## HgCs₂Cl₄ (space group No. 62), (101) facet
r²SCAN+rVV10 results
surface energy: 0.24 J/m²

## Ta₁₆Ca₇TeO₄₈ (space group No. 8), (010) facet
r²SCAN results
remark: perhaps lowered by a distortion
surface energy: 1.21 J/m²

## TiGeSi₁₀N₁₆ (space group No. 6), (100) facet
r²SCAN results
remark: may be polar
surface energy: 2.20 J/m²

## Ca2Zr3O8 (space group C2/m), (31-1) surface
r²SCAN results
surface energy: 0.91 J/m²

## Be19Sn3Ge20P38 (space group P2), (011) surface
r²SCAN results
remark: perhaps lowered by a distortion
surface energy: 1.09 J/m²

## Ir₂CaSi₂ (space group No. 62), (100) facet
r²SCAN results
surface energy: 1.41 J/m²

## SnPd (space group No. 194), (101̄1) facet
r²SCAN results
remark: perhaps lowered by a distortion
surface energy: 1.04 J/m²

## GaMg₂CuSe₄ (space group No. 121), (102) facet
r²SCAN results
surface energy: 0.50 J/m²

## Zr₄CdN₃ (space group No. 194), (101̄0) facet
r²SCAN results
surface energy: 1.81 J/m²

## LiAc2AgO4 (space group P-1), (10-1) surface
r²SCAN results
surface energy: 0.66 J/m²

## MgLaNaTeO₆ (space group No. 7), (001) facet
r²SCAN results
surface energy: 1.29 J/m²

## LuCu2O4 (space group I41/a), (101) surface
r²SCAN+U+rVV10 results
remark: may be polar
surface energy: 1.84 J/m²